RbLiO [#194], substitutional lead impurity at the lithium site, substitution level 1/8 by DFT (LDA) -> a 3.517 Å, c-axis lattice parameter 9.074 Å, mean distance between the dopant and its 3 nearest neighbours 2.314 Å, relative change in volume per atom 13.16 %